First-principles data

Formula  Case  Functional  Hirshfeld charge on the Hf atom [e]  Least positive Hirshfeld charge on one dimethylamido ligand [e]  Most positive Hirshfeld charge on one dimethylamido ligand [e]  Hirshfeld charge on the methanethiolato ligand [e]  Hirshfeld spin population on the Hf atom  Lowest Hirshfeld spin population on one dimethylamido ligand
gaseous Hf(NMe2)3(SMe)⁺  doublet, cation of: tris(dimethylamido)(methanethiolato)hafnium  ωB97X-D3(BJ)  0.67  -0.02  0.40  -0.05  -0.01  0.00